In experiments on HfO2 (phase not stated), the electron affinity is 2.7 eV. When a polar orthorhombic HfO2(100) slab (Pca2_1) (d_slab = 7.8 Å) is calculated with rVV10, the electron affinity (EA) is 3.40 eV. We ran optB86b-vdW on a nanosheet of 1T-HfS2 (2-layer stack) and found that its electron affinity (EA) is 5.27 eV.